Simulation summary

## SiF3(ads) on CoSi2(110) with Co/Si termination
RPBE//rev-vdW-DF2 results
remark: the same calculation in rev-vdW-DF2 missed its lab check
formation energy (against HF(g), SiH4(g) and H2(g)): -3.76 eV

## an O vacancy near the interface of amorphous La2O3 on amorphous HfO2, 1.2 Å into the amorphous HfO2 from interface 2, at a site bonded to 3 Hf + 1 La, Fermi level at the VBM of amorphous La2O3, against O2 molecules
r2SCAN results
remark: one site in one model; a lower structure may be missing; not checked against measurements
formation energy (charge +2): -0.07 eV

## CH3O surface species on a Ni2Al3(10-11) slab with aluminum termination
optB88-vdW//rev-vdW-DF2 results
remark: the same calculation in rev-vdW-DF2 missed its lab check
formation energy (against CH4(g), H2O(g) and H2(g)): -0.94 eV

## O vacancy near the a-Al2O3/SnO(001) interface, 2.6 Å into the amorphous Al2O3 from interface 2, at a site bonded to 3 Al, Fermi level at the VBM of SnO, against O2 molecules
HSE06+D3(BJ) results
remark: one site in one model; a lower structure may be missing; not checked against measurements
formation energy (charge +2): 5.89 eV

## Ni(CO) surface species on a NiAl(100) slab with aluminum termination
RPBE//rev-vdW-DF2 results
remark: the same calculation in rev-vdW-DF2 missed its lab check
formation energy (against Ni(s), CH4(g), H2O(g) and H2(g)): 0.65 eV

## SiH3SiHSiH3 adsorbed on Si-terminated MnP-type RhSi(011) (axes b < a < c) precovered with 4.4 CH2CHCH2 per nm², 1.58 nm² cell
RPBE//rev-vdW-DF2 results
remark: the same calculation in rev-vdW-DF2 missed its lab check on clean surfaces; the layer rearranges into a higher form than its reference, and a lower one may exist; a pose with a barely broken bond is lower; an adsorbed state may be short-lived
formation energy (against SiH4(g) and H2(g)): 2.28 eV

## SiHI2 adsorbed on Si-terminated IrSi(011) (axes b < a < c) precovered with 8.9 Cl per nm², 1.57 nm² cell
RPBE//rev-vdW-DF2 results
remark: the same calculation in rev-vdW-DF2 missed its lab check on clean surfaces
formation energy (against HI(g), SiH4(g) and H2(g)): -0.23 eV

## Ge monovacancy in the vicinity of the Si0.75Ge0.25(110)/SiO2 interface with Si0.75Ge0.25 epitaxially strained to Si, 6.8 Å into the Si0.75Ge0.25 from interface 1, at a site bonded to 1 Ge + 3 Si, Fermi level at the VBM of Si0.75Ge0.25, against Ge
HSE06 results
remark: one site in one model; a nearby site is lower; a lower state of another sort isn't counted; not checked against measurements
formation energy (charge 0): 3.68 eV
formation energy (charge -1): 4.18 eV

## F_i point defect near the interface of a-HfO2 on a-InGa3Zn2O8, 5.4 Å into the amorphous InGa3Zn2O8 from interface 1, bonded to 1 Ga at charge +1, bonded to 2 Zn at charge -1, Fermi level at the VBM of amorphous InGa3Zn2O8, against F2 molecules
HISS results
remark: one site in one model; not checked against measurements
formation energy (charge 0): -0.68 eV
formation energy (charge -1): 0.76 eV

## Ir(cyclo[CH2CH2CHCHCH2CHCHCH])(MeCp) adsorbed on Ir(100)
optB88-vdW//rev-vdW-DF2 results
remark: the same calculation in rev-vdW-DF2 missed its lab check; an adsorbate's ring lies on the surface, and has nearly left its metal; close to its periodic image, so may depend on the cell's size
formation energy (against Ir(s), CH4(g) and H2(g)): 10.52 eV

## Ga at the Si site near the SiO2-on-Al0.25Ga0.75N polar-face interfaces, 2.0 Å into the amorphous SiO2 from interface 2, the N face, (000-1), of Al0.25Ga0.75N against SiO2, at a site bonded to 1 N + 3 O, Fermi level at the VBM of Al0.25Ga0.75N, against α-Ga and Si
r2SCAN results
remark: one site in one model; not converged with the cell's size; a broken-symmetry spin state; not checked against measurements
formation energy (charge +1): 4.37 eV

## atomic H adsorbed on Al-terminated RuAl(100) precovered with 2.5 Me-amd per nm², 1.61 nm² cell, Me-amd: N,N'-dimethylacetamidinate
r²SCAN+rVV10//rev-vdW-DF2 results
remark: the same calculation in rev-vdW-DF2 missed its lab check on clean surfaces
formation energy (against H2(g)): -0.33 eV